DFT (r2SCAN) run on Cu2 Hf1 K2 S4 in C2/m, monoclinic finished: nearest neighbours (Cu–S) = 2.30 Å, nearest neighbours (Hf–S) = 2.58 Å, nearest neighbours (K–S) = 3.15 Å
DFT (r2SCAN) run on Au1 Sb2 Sc6 in P-62m, hexagonal finished: nearest neighbours (Sc–Au) = 2.76 Å, nearest neighbours (Sc–Sb) = 2.97 Å
r2SCAN+rVV10 run on K1 Sb1 Zn1 in P-6m2, hexagonal finished: nearest neighbours (Zn–Sb) = 2.59 Å, nearest neighbours (K–Zn) = 3.70 Å
DFT (r2SCAN) run on Ir1 N6 Na3 O12 in R-3m, rhombohedral finished: nearest neighbours (N–O) = 1.23 Å, nearest neighbours (Ir–N) = 2.07 Å, nearest neighbours (Na–O) = 2.32 Å
r2SCAN+rVV10 run on Sr5Sn2Bi2 in Cmce finished: nearest neighbours (Sn–Sn) = 2.82 Å, nearest neighbours (Sr–Bi) = 3.38 Å
DFT (r2SCAN) run on Ir1 Pt1 Rh1 Zr1 in Pmmm, orthorhombic finished: nearest neighbours (Rh–Pt) = 2.79 Å, nearest neighbours (Zr–Ir) = 2.79 Å
r2SCAN+U run on Fe4 Mg1 O36 P12 in P1, triclinic finished: nearest neighbours (P–O) = 1.47 Å, nearest neighbours (Fe–O) = 1.98 Å, nearest neighbours (Mg–O) = 2.06 Å
r2SCAN+rVV10 run on C28H16Cu2F8N2O10 in P-1, triclinic finished: nearest neighbours (Cu–O) = 1.93 Å
DFT (r2SCAN) run on Ge6 Mn6 Nd1 in P6/mmm, hexagonal finished: nearest neighbours (Ge–Ge) = 2.50 Å, nearest neighbours (Mn–Ge) = 2.52 Å, nearest neighbours (Nd–Ge) = 2.85 Å
r2SCAN+rVV10 run on Cs1 S4 Sr1 V1 in P2_1/m, monoclinic finished: nearest neighbours (V–S) = 2.13 Å, nearest neighbours (Sr–S) = 2.99 Å, nearest neighbours (Cs–S) = 3.50 Å
DFT (r2SCAN) run on Al6 Hf1 W1 in P4/mmm, tetragonal finished: nearest neighbours (Al–Al) = 2.72 Å, nearest neighbours (Hf–Al) = 2.72 Å, nearest neighbours (W–Al) = 2.72 Å
DFT (r2SCAN) run on ZrTaCu in P4/nmm finished: nearest neighbours (Cu–Cu) = 2.68 Å, nearest neighbours (Zr–Cu) = 2.75 Å, nearest neighbours (Ta–Ta) = 2.80 Å
DFT (r2SCAN) run on Co4 Mg1 Sc5 in P4/mmm, tetragonal finished: nearest neighbours (Sc–Co) = 2.66 Å, nearest neighbours (Mg–Mg) = 3.16 Å
DFT (r2SCAN) run on Ag1 Rh2 Sn1 in Fm-3m, cubic finished: nearest neighbours (Rh–Ag) = 2.74 Å, nearest neighbours (Rh–Sn) = 2.74 Å
r2SCAN+rVV10 run on Au2 Cs1 I8 U1 in C2/m, monoclinic finished: nearest neighbours (Au–I) = 2.57 Å, nearest neighbours (U–I) = 2.92 Å, nearest neighbours (Cs–I) = 3.85 Å
DFT (r2SCAN) run on C1 La2 P1 in P1, triclinic finished: nearest neighbours (C–C) = 1.36 Å, nearest neighbours (La–C) = 2.54 Å, nearest neighbours (La–P) = 2.90 Å